Calculations on one fluorine atom on free-standing monolayer hexagonal BN with a B monovacancy whose 3 surrounding atoms are replaced by O with r2SCAN+rVV10 (remark: r2SCAN+rVV10 missed the one such barrier measured; bonds of the sheet break open) yield a barrier to pass through the sheet from where it lands of 1.77 eV, an energy relative to the free atom (at the transition state for passing through) of 0.04 eV, an energy relative to ½ F2 (at the transition state for passing through) of 0.88 eV and an energy relative to an adatom on the pristine sheet (at the transition state for passing through) of 1.67 eV.
Calculations on NO adsorbed on Rh(111) precovered with 1.3 hfac per nm² (1.57 nm² cell, hfac: hexafluoroacetylacetonate) with rev-vdW-DF2 yield a net Bader charge on the adsorbate of -0.45 e, a work function change on adsorption of 0.06 eV and a highest harmonic wavenumber of the adsorbate of 1498 cm-1.
Calculations on Ti interstitial in carbon-doped oxide (SiCOH) with CH3:Si = 2:3 (net charge +1, Fermi energy at midgap, cell average over ground-state sites) with HSE06 on r2SCAN geometries (remark: not checked against measurements; the glass is a bond-switching model) yield a solution energy (against a free Ti atom) of -3.24 eV.
With DFT (r2SCAN), we obtain for an Ti atom inserted into amorphous In2O3 (charge state q = +4, arithmetic mean over cells) (remark: a learned potential made the glass) a Bader charge of Ti (at the start of migration) of 2.29 e, a net spin moment (at the start of migration) of 0.0 μB, a distance from Ti to its nearest atom (at the start of migration) of 1.81 Å and a strain energy of the glass (at the start of migration) of 6.72 eV.
With DFT (PBEsol), we obtain for the band of the antisymmetric C-H stretch of CH3 bonded to O (2 modes per cell) at the reacting site after the step O-H* + Hf(MeCp)2Me(OMe) → O-Hf(MeCp)Me(OMe)* + MeCpH on α-cristobalite SiO2(101) with 4.9 single silanols per nm² (1.6 nm² cell) (remark: not checked against measurements; the product may have lower forms; rough, from few k-points) an infrared intensity (per cell, summed over both in-plane directions) of 19 km/mol.
With DFT (r2SCAN), we obtain for intermetallic TaAl3 in I4/mmm (D0₂₂, uniaxial tension along [101], other stresses relaxed) a true tensile stress (at 15% tensile strain) of 21.2 GPa, a true tensile stress (at 17.5% tensile strain) of 21.2 GPa and a true tensile stress (at 20% tensile strain) of 19.6 GPa.
Calculations on a free-standing 0.63 nm thick (11-20) film of Pd2Al3 in P-3m1 (3 atomic layers, 300 K, current along [1-100]) with PBEsol + non-self-consistent spin-orbit coupling on rescaled r2SCAN geometries (remark: not checked against measurements) yield a ballistic conductance per width of 5.14 G₀/nm, a ballistic conductance per cross-sectional area of 0.630 ×10¹⁵ S/m², a ratio to the bulk's ballistic conductance per area of 1.11 and a ratio to the bulk's conductivity (at the same constant relaxation time) of 0.705.
Calculations on an N atom (in C2H5N; bonded to 2 C, and to 2 W of the surface) of the adsorbed product of the step NMe2* → MeN=CH2* + H* (earlier: NMe2 is adsorbed alone) on bare W(110) surface (adsorbed at an areal density of 0.88/nm²) with r2SCAN+rVV10 (remark: the product may have lower forms) yield a shortest bond length N-C of 1.46 Å, a longest bond length N-C of 1.47 Å, a shortest bond length N-W (to the surface) of 2.10 Å, a longest bond length N-W (to the surface) of 2.22 Å and a height above the adsorbate-free surface's top heavy atom of 1.7 Å.
Calculations on gaseous CO (name: carbon monoxide) with binary-encounter-Bethe (BEB) theory on G0W0 levels//ωB97X-D3(BJ) (remark: not checked against measurements) yield an electron energy at the peak of the ionization cross section of 97 eV.
With RPBE-D3//r2SCAN+rVV10, we obtain for H2O2 adsorbed on Si(110), with one H on each top Si atom (coverage 0.80 per nm², reacted: split into 2 × OH (on Si), 1 O-O bond opened) (remark: not checked against measurements; other products may be lower) a reactive adsorption energy from the gas (negative if exothermic) of -3.88 eV.
With LAK on r2SCAN geometries, we obtain for a Ga atom (bonded to 4 O; 3.82 Å from the defect) at an O vacancy (charge +2; the missing O was bonded to 3 In; nearest metals In at 1.8 Å, In at 2.1 Å, In at 2.5 Å, In at 3.3 Å and Ga at 3.3 Å) in amorphous In-Ga oxide (In:Ga = 2:1) (remark: such values missed their lab check; a learned potential made the glass; includes a lasting rearrangement of the glass) a quadrupole coupling C_Q of ⁷¹Ga of 26.9 MHz.
Calculations on the reaction Zn(CH3)2(g) → ZnCH3* + CH3* (dissociative adsorption; ZnCH3 goes to the As atom and CH3 to the Ga atom) at two top atoms that face each other across a trough (bare Ga and bare As) on GaAs(110) clean surface (lateral cell area of 1.35 nm²) with rev-vdW-DF2//r2SCAN+rVV10 (remark: not checked against measurements) yield an adsorption energy before reaction (negative if bound) of -0.47 eV and a reaction energy (from the separated reactants to the product) of -0.63 eV.
Calculations on the aqueous cleavage of the Si-H bond of SiH(CH3)2-H (a cluster model of hydrogen-rich SiC or SiCO) by F⁻ (3 additional explicit H₂O, etchant at 1 mol L⁻¹, associative reaction path) with r2SCAN-D4/SMD//B3LYP-D4 (remark: this method missed its lab check; a structure keeps a stray imaginary mode) yield a Gibbs energy of the first intermediate relative to the separated reactants (adduct, 25 °C) of 83.9 kJ/mol.
Calculations on α-phase Ga2O3 (space group R-3c) with 3.12% of the Ga atoms replaced by Mo (1.3×10²¹ cm⁻³) (periodic charge-neutral doping, pristine r2SCAN lattice constants, SOC not included) with HSE06 on r2SCAN geometries (remark: not checked against measurements) yield a magnetic moment per dopant of 3 μB, a magnetic moment on Mo of 2.52 μB and a magnetic moment on Mo's neighbors of 0.10 μB.
Calculations on tetragonal Hf0.5Zr0.5O2:Ca,Ta (P42/nmc, 3.12% Ca and 6.25% Ta relative to all cations) (σ = 0, single SQS configuration, Zr15Hf14Ta2CaO64) with hybrid DFT (HSE06) (remark: the same calculation in r2SCAN+rVV10 missed its lab check; the tetragonal cell is distorted, and is tetragonal only on average) yield a mean static permittivity (at fixed strain) of 31.7, a lowest principal static permittivity (at fixed strain) of 22.3, a middle principal static permittivity (at fixed strain) of 35.3 and a highest principal static permittivity (at fixed strain) of 37.6.
Calculations on a free-standing 0.95 nm diameter [110] nanowire of Al2Sc in Fd-3m (21 atoms per repeat, as Al14Sc7) with RPBE on rescaled r2SCAN geometries (remark: this method missed its lab check on elements' work functions) yield a work function of 3.77 eV.
With HSE06 on r2SCAN geometries, we obtain for an Ti atom inserted into amorphous Si3N4 (charge state q = +1, arithmetic mean over cells) (remark: not checked against measurements; a learned potential made the glass; the guest binds to a flaw of the glass in some cells; a lower path may be missing; charge or spin leaves the guest in some cells) a barrier to migrate 10 Å from its lowest site of 4.09 eV.
Calculations on MeSH adsorbed on bare monoclinic HfO2(-111) (coverage 0.76 × 10¹⁴ cm⁻², molecular state) with r2SCAN+rVV10 (remark: at best metastable, as a reacted form is lower in r2SCAN+rVV10) yield a shortest bond from adsorbate S to surface Hf of 2.76 Å, a shortest hydrogen bond (S-H···O, from the adsorbate's H to the acceptor) of 1.87 Å, a largest change in S-H bond length on adsorption of 0.035 Å, a largest change in C-H bond length on adsorption of 0.005 Å and a largest change in S-C bond length on adsorption of 0.000 Å.
With DD-PBE0 on HSE06 geometries, we obtain for Cd_Sn in tetragonal rutile SnO2 (charge +1, spin 3/2, about C1 symmetry, nucleus: Sn with 6 O at 1.99 to 2.11 Å, 2.11 Å from the atom with the most spin) a net spin on the atom (in its Voronoi cell) of -0.007 electrons.
With rev-vdW-DF2, we obtain for AlH(CH3)2 on Al/Ir-terminated IrAl(110) in the presence of preadsorbed fluorine (9.8 × 10¹⁴ atoms/cm²) (lateral cell area: 1.02 nm²) (remark: the surface itself rearranges; the layer rearranges into a higher form than its reference, and a lower one may exist; an adsorbed state may be short-lived; it may split as it lands; the layer has a lower arrangement that the search missed; the search may have missed a lower arrangement of the layer; may include a further rebuilding of the surface) a net Bader charge on the adsorbate of 1.16 e, a work function change on adsorption of -0.44 eV and a highest harmonic wavenumber of the adsorbate of 3031 cm-1.
Calculations on inward hopping of H atoms at the Ti5Si3(0001) surface with Si/Ti termination (2.1 × 10¹⁴ H atoms/cm², from the preferred adsorption site to the preferred site up to 2.15 Å below the surface) with rev-vdW-DF2 (remark: not checked against measurements) yield an overall barrier (without zero-point energy) of 0.80 eV, a zero-point correction to the barrier of -0.06 eV and a rate prefactor (300 °C) of 1.1e+13 s⁻¹.
With PBEsol ΔSCF on r2SCAN+rVV10 geometries, we obtain for an F atom (bonded to Si of the surface; F-surface Si 1.65 Å) of reacted ClF3 (split into Cl (on Si) and 3 × F (on Si)) on hydrogen-passivated Si0.5Ge0.5(100)-2×1 surface (one H on each dimer atom) (adsorbed at an areal density of 0.82/nm²) (remark: not checked against measurements; one random arrangement of the alloy; other products may be lower) a core-level F 1s binding-energy shift (relative to F bonded to Cl in gaseous ClF3, a mean over 3 such atoms) of -2.96 eV.
Calculations on an O atom (bonded to 4 In at 2.11 to 2.16 Å) in amorphous In2O3 (a-In2O3) (pristine structure from quench run 6) with r2SCAN with semicore states (remark: such values missed their lab check; a learned potential made the glass) yield a quadrupole coupling C_Q of ¹⁷O of 3.40 MHz.
Calculations on Hf_Al-V_O in corundum (Al2O3) (charge 0, spin 1/2, about C1 symmetry, nucleus: O with 3 Al at 1.83 to 1.96 Å and 1 Hf at 2.14 Å, 2.14 Å from the atom with the most spin) with hybrid DFT (HSE06) yield a principal ¹⁷O hyperfine value (smallest in size) of -4.36 MHz, a principal ¹⁷O hyperfine value (middle in size) of -5.42 MHz, a principal ¹⁷O hyperfine value (largest in size) of -24.0 MHz and a core-polarization part of the isotropic ¹⁷O hyperfine coupling of 3.53 MHz.
With r2SCAN+rVV10//rev-vdW-DF2, we obtain for COOH on N(CH3)2-precovered Mo(110) (2.7 N(CH3)2/nm²) (lateral cell area: 1.12 nm²) (remark: the same calculation in rev-vdW-DF2 missed its lab check on clean surfaces) a formation energy (against H2O(g), CH4(g) and H2(g)) of 0.55 eV and a change in adsorption energy from the clean surface (positive if weaker) of -0.05 eV.
Calculations on a Ga atom (bonded to 5 O; 3.94 Å from the defect) at an O vacancy (charge 0; the missing O was bonded to 1 In, 1 Ga and 1 Zn; nearest metals In at 1.8 Å, Ga at 2.0 Å, Zn at 2.2 Å, In at 3.3 Å and In at 3.5 Å) in amorphous In-Ga-Zn oxide (In:Ga:Zn = 2:3:1) with HSE06 on r2SCAN geometries (remark: such values missed their lab check; a learned potential made the glass; includes a lasting rearrangement of the glass) yield a quadrupole coupling C_Q of ⁷¹Ga of -22.9 MHz.
With G0W0 from r2SCAN + r2SCAN relaxation energies, we obtain for Te_C in B4C in Cm (site 2a, first coordination shell 6 × B, average site–B distance 1.74 Å) (remark: an unsure finite-size correction; the host's gap may be too narrow; not converged with the cell's size; not checked against measurements) a transition level above valence band (+2/0) of 2.15 eV.
With rev-vdW-DF2, we obtain for the reaction Ru(C2H5)Cp(CO)2* + O* → Ru(C2H5)Cp(CO)* + CO2* on Ru(0001) precovered with 7.5 O per nm² (lateral cell area: 1.59 nm²) (remark: the barrier may be far too high, as the path may not begin at the reactant's lowest pose; the barrier may be too low, as DFT didn't follow the whole path) a zero-point correction to the forward barrier of -0.04 eV.
With hybrid DFT (HSE06), we obtain for Na_i in body-centered tetragonal NbO2 in I41/a (remark: a lower state may be missing; this method missed its lab check on levels) an emission width at 300 K (hole capture at charge 0) of 0.41 eV.
With ωB97X-D3(BJ), we obtain for gaseous W(SiHClF)F5 a dipole moment of 1.37 D.
With RPBE on rescaled r2SCAN geometries, we obtain for interstitial S in ZrSi2 in Cmcm (S takes a site of Si and pushes that atom out, under 1 bar each of H2S and H2, if no compound forms) (remark: not checked against measurements) a log10 of the solubility in S atoms per host atom (100 °C) of -49.7, a log10 of the solubility in S atoms per host atom (400 °C) of -28.5 and a log10 of the solubility in S atoms per host atom (800 °C) of -18.5.
With PBE0-D3(BJ)//ωB97X-D3(BJ), we obtain for the metathesis reaction CrO2Cl2 + SiH2Cl2 → CrH(O)2Cl + SiHCl3 in the gas phase (remark: not checked against measurements) an activation enthalpy at 298 K (from separated reactants, singlet path) of 89.9 kJ/mol.